According to r2SCAN+rVV10 on rescaled rev-vdW-DF2 geometries, As_Si in Ti₅Si₃(0001) (Si/Ti-terminated, site depth 5.1 Å) (remark: the same calculation in rev-vdW-DF2 missed its lab check on pure metals; the slab may have a lower magnetic state) has a substitution energy of As for Si (As referenced to gas-phase AsH₃ minus 3/2 H₂, Si to solid Si) of -1.18 eV. According to RPBE, HCl on clean Cu(110) (coverage 0.93 per nm², reacted: split into Cl (on Cu) and H (on Cu), 1 Cl-H bond opened) (remark: the same calculation in r2SCAN+rVV10 missed its lab check; other products may be lower) has an adsorption energy of the reacted state relative to the gas-phase molecule (negative if exothermic) of -1.12 eV. At the PBEsol level, Si-doped Pca21 ZrO₂, 6.25% of cation sites, with (010)-layered dopants occupying adjacent cation planes in sequence (fully relaxed Zr₃₀Si₂O₆₄ supercell) (remark: not checked against measurements) shows a theoretical band-gap energy (counting any defect levels) of 3.77 eV. According to RPBE on r2SCAN+rVV10 geometries, one Pt atom on free-standing monolayer 1T-TiS2 with two S vacancies, one in each face and as close as they can be (remark: the same calculation in r2SCAN+rVV10 missed its lab check; the empty opening is metastable) has a depth of the deepest binding site below the free-atom energy (positive if bound) of 4.51 eV, a transition-state energy for penetration relative to the free atom of -3.64 eV, a lowest-energy-site energy with respect to an adatom on the pristine monolayer of -0.86 eV and an energy at the top of the pass-through path measured from the adatom state on the pristine monolayer of 0.01 eV. According to r2SCAN+rVV10, wurtzite-type AlN with indium substituted on 16.7% of the cation sites (zero stress, one Al₄₀In₈N₄₈ SQS supercell, best unconstrained minimum-energy path found for switching 48 f.u.) has a volume per cation at the transition state of 22.64 Å^3, a saddle-point c/a ratio of 1.617 and a theoretical band-gap energy (at the transition state) of 3.15 eV. At the r2SCAN level, an O atom (bonded to 3 Ga; 3.53 Å from the defect) at interstitial H (charge +1; as a hydroxyl; nearest metals Ga at 2.5 Å, Ga at 2.6 Å, Ga at 2.6 Å, Ga at 3.2 Å and Ga at 3.3 Å) in amorphous form of Ga₂O₃ (remark: such values missed their lab check; a learned potential made the glass) shows a ¹⁷O quadrupolar coupling constant C_Q of 6.26 MHz and an EFG asymmetry parameter η of 0.03. According to DD-r2SCAN, an iridium dopant on a gallium site (IrGa) in indium gallium zinc oxide (P2/m, No. 10) (ordered-cation model, N↑ − N↓ equivalent to 0 μB at q = +2 and 1 μB at q = +1) (remark: a lower electronic state was found; such values missed their lab check) has an emission FWHM at 0 K for electron capture in charge state +2 of 0.55 eV. According to PBEsol + Landauer transport, the fcc Ir(111)–fcc Ir(111) contact with a bcc Ta(110) interlayer 7 monolayers thick (layers given from bottom to top, coincidence supercell of 6:5:6 surface cells, strain ≤ 0.9%, close-packed directions rotated by 19° then 19° from one crystal to the next, leads in twin orientation) (remark: the same calculation in r2SCAN missed its lab check on sharp joins of pure metals; an idealized interface) has a resistance-area product of 1.39 fΩ m², an average electron reflection coefficient of 72.7 % and a Landauer conductance per unit area of 0.5232 ×10¹⁵ S/m². According to rev-vdW-DF2, solid Hf(C5H5)2(OMe)Cl (molecular crystal, space group Pbca, 8 formula units per primitive cell, hypothetical packing copied from the Ti analogue) has a shortest non-bonded Hf...C distance between molecules of 4.39 Å. According to PBEsol on HSE06 geometries, a ruthenium dopant on an indium site (RuIn) in cubic diindium trioxide (charge +2, spin 3/2, on the In site with 6 O at a mean 2.18 Å, about S6 symmetry, nucleus: In with 6 O at 2.10 to 2.33 Å, 3.36 Å from the atom with the most spin, mean of 6 alike) (remark: the isotropic part lacks core polarization) has an isotropic hyperfine coupling constant a_iso for ¹¹⁵In of 52.8 MHz and a ¹¹⁵In anisotropic HF coupling A_aniso (A∥ = A_iso + 2A_aniso) of 3.00 MHz. According to HSE06, a vanadium dopant on a tantalum site in B-ditantalum pentoxide (each chemical potential set to the energy per atom of the pure element) (remark: a hybrid suits this metal reservoir poorly; not checked against measurements) has a formation energy with the Fermi level at midgap of 2.66 eV, a favored charge state for the Fermi level at the gap center of -1 e, a ΔEf(q = +2) with the Fermi energy at the VBM of 0.44 eV, a ΔEf(q = 0) with the Fermi energy at the VBM of 2.72 eV, a ΔEf(q = -1) with the Fermi energy at the VBM of 5.04 eV and a ΔEf(q = -2) with the Fermi energy at the VBM of 8.30 eV. According to harmonic transition-state theory on optB88-vdW//rev-vdW-DF2, the reaction COH* → CO* + H* on Co/Si-terminated CoSi(100) (remark: the same calculation in rev-vdW-DF2 missed its lab check on barriers; the saddle has no imaginary mode on a rigid slab; the saddle is mainly another motion than the bond's breaking) has a log10 of the forward rate coefficient in s⁻¹ at 200 °C of 11.0, a log10 of the forward rate coefficient in s⁻¹ at 300 °C of 11.3, a log10 of the forward rate coefficient in s⁻¹ at 400 °C of 11.5 and a log10 of the reverse rate coefficient in s⁻¹ per surface site at 300 °C, for unit coverages of the reacting species of -5.5. According to HSE06 at r2SCAN's lattice, a carbon–silicon defect pair (CO–SiHf) in m-hafnium(IV) oxide (charge +3, at a 3-fold site of O, C1 symmetry, local vibrational mode: the highest of 2, mainly a stretch of O-C) (remark: its lab check passed, but had no case like this) has a mode frequency (harmonic) of 1295 cm-1. According to PBEsol + defect scattering theory, Al1 Mo3 (Pm3̄n, No. 223) (remark: not checked against measurements) has a residual resistivity per at.% excess Mo in the dilute limit, with Mo_Al antisite defects of 41.9 micro-ohm cm and a residual resistivity per at.% excess Al in the dilute limit, with Al_Mo antisite defects of 34.4 micro-ohm cm. According to PBEsol, Al1 C3 Y3 (Pmma, No. 51) (geometry optimized at the r²SCAN level, axis convention b < a < c) (remark: without dispersion, so weakly bound layers or chains may lie too far apart) has an areal ballistic conductance for transport normal to the (001) plane of 0.180 ×10¹⁵ S/m², an areal ballistic conductance for transport normal to the (100) plane of 0.298 ×10¹⁵ S/m², an areal ballistic conductance for transport normal to the (010) plane of 0.336 ×10¹⁵ S/m², an areal ballistic conductance for transport normal to the (110) plane of 0.365 ×10¹⁵ S/m², an areal ballistic conductance for transport normal to the (101) plane of 0.279 ×10¹⁵ S/m² and an areal ballistic conductance for transport normal to the (011) plane of 0.325 ×10¹⁵ S/m². At the rev-vdW-DF2 level, few-layer MoS₂ (N = 4, stacking order AbA BcB CbC BcB) (sites labeled bottom to top, uppercase for anions and lowercase for cations) (remark: not checked against measurements) shows an interlayer gap d between layers 1 and 2 from the bottom, measured between facing atomic planes of 3.018 Å, an interlayer gap d between layers 2 and 3 from the bottom, measured between facing atomic planes of 3.040 Å and an interlayer gap d between layers 3 and 4 from the bottom, measured between facing atomic planes of 3.041 Å.